{"formula": "U2CoC2", "sg": "I4/mmm", "xc": "LDA", "atomic volume [Å³/atom]": 13}
{"formula": "LaNiSn2", "sg": "Cmcm", "xc": "PBEsol", "atomic volume [Å³/atom]": 23}
{"formula": "Ag2Cu7", "sg": "P-31m", "xc": "BLYP", "D(E) averaged from about 0.2 eV below to about 0.2 eV above E_F [states/eV per atom]": 0.278}
{"formula": "LuTaSe4", "sg": "P2/c", "case": "at 2 GPa", "xc": "HSE12s", "calculated minimum vertical band gap [eV]": 1.197}
{"formula": "Mn5Pt", "sg": "P-62m", "case": "cell parameters taken from Mn5Ni", "xc": "OFR2", "D(E) averaged from about 0.2 eV below to about 0.2 eV above E_F [states/eV per atom]": 1.120}
{"formula": "MgAlInPbO6", "sg": "R3", "xc": "r²SCAN+rVV10", "atomic volume [Å³/atom]": 11}
{"formula": "Ag2Al", "sg": "Pmmn", "case": "-0.5% biaxial strain in the (001) plane", "xc": "LDA", "D(E) averaged from about 0.2 eV below to about 0.2 eV above E_F [states/eV per atom]": 0.306, "elastic strain energy [meV/atom]": 0.367, "mean biaxial stress (tension positive) [GPa]": -0.937}
{"formula": "RaP2O6", "sg": "P-31m", "xc": "HSE06", "calculated minimum vertical band gap [eV]": 6.411, "G_Hill [GPa]": 80.89, "Young's modulus (Voigt–Reuss–Hill average) [GPa]": 206.2, "c11 [GPa]": 357.3, "c12 [GPa]": 104.8, "c13 [GPa]": 57.63}
{"formula": "CsLaPbF6", "sg": "P31c", "case": "ordered P3 structure with 100% unlike-atom pairs", "xc": "CAM-B3LYP", "remark": "doubtful: it includes the strain energy of another functional's geometry", "total energy minus that of the P3 configuration in which 60% of pairs are unlike [meV/atom]": 11.06}
{"formula": "PuS", "sg": "Pm-3m", "xc": "PBEsol", "Debye temperature (elastic) [K]": 257.7}
{"formula": "thoreaulite (Ta2SnO6)", "xc": "DD-r²SCANH", "calculated band gap E_g [eV]": 3.6}
{"formula": "SiTe", "sg": "P63mc", "xc": "LDA", "D(E) averaged from about 0.2 eV below to about 0.2 eV above E_F [states/eV per atom]": 0.490, "mean Fermi velocity ⟨v_F⟩ [10⁵ m/s]": 3.524, "relative energy E_rel (reference: Cmc21 structure) [meV/atom]": 374.4}
{"formula": "CrCo2B4", "sg": "Immm", "xc": "PET-OMat-S (machine-learned potential)", "remark": "without LO-TO splitting", "highest-frequency Γ mode without LO–TO splitting [cm⁻¹]": 906}
{"formula": "InSeF", "sg": "C2/m", "xc": "r²SCAN+D3(BJ)", "calculated band gap E_g [eV]": 1.4}
{"formula": "RbInBiH", "sg": "P3m1", "case": "cell parameters taken from RbGaBiH", "xc": "MACE-MPA-0 (machine-learned potential)", "bulk modulus [GPa]": 35}
{"formula": "AgBiSiSe4", "sg": "C2", "case": "C2 order", "xc": "PBEsol", "m_h* (harmonic average over directions) [m_e]": 0.677, "total energy with respect to the I-4-ordered phase [meV/atom]": 16.17}
{"formula": "CuAl2O4", "sg": "P-42m", "xc": "MS-PBEl", "formation enthalpy [eV/atom]": -2.1, "experiment": "CuAl2O4 (Fd-3m): formation enthalpy = -1823 kJ/mol (298 K)"}
{"formula": "Ba3Au2Zn2P4", "sg": "P-3m1", "xc": "optPBE-vdW", "atomic volume [Å³/atom]": 25}
{"formula": "CuGa2SbS2", "sg": "I-4m2", "xc": "PBEsol", "lowest optical phonon frequency at Γ (imaginary shown as negative) [cm⁻¹]": 49.22}
{"formula": "HfZrTi2Cr2Ru2", "sg": "P-4m2", "xc": "PBEsol", "transverse elastic wave velocity in the polycrystal [km/s]": 2.840, "Debye temperature (elastic) [K]": 381.4}
{"formula": "NbPt6Zn", "sg": "P4/mmm", "xc": "r2SCAN", "lattice parameter a [Å]": 3.954, "lattice parameter c [Å]": 7.796, "calculated density [g cm⁻³]": 18.10, "nearest-neighbor distance averaged over all atoms [Å]": 2.771}
{"formula": "Be2Hf", "sg": "P6/mmm", "case": "uniaxial strain ∥ [11-20]: +1.5%", "xc": "HSE06", "D(E) averaged from about 0.2 eV below to about 0.2 eV above E_F [states/eV per atom]": 0.385, "mean Fermi velocity ⟨v_F⟩ [10⁵ m/s]": 6.978, "elastic strain energy [meV/atom]": 2.330, "uniaxial stress (+ tensile, − compressive) [GPa]": 3.639}
{"formula": "Ba2PtNiS6", "sg": "Fm-3m", "case": "at 1 GPa", "xc": "TM", "D(E) averaged from about 0.2 eV below to about 0.2 eV above E_F [states/eV per atom]": 1.043}
{"formula": "SrNbS3", "sg": "Pm-3m", "xc": "rSCAN", "formation enthalpy [eV/atom]": -1.6}